First-principles data

We ran r²SCAN on orthorhombic La₃InGe in Fmm2 and found that its heat of formation is -0.74 eV per atom. When rhombohedral GdBiTe₃ in R3m is calculated with r2SCAN+rVV10, the bulk elastic modulus is 30 GPa.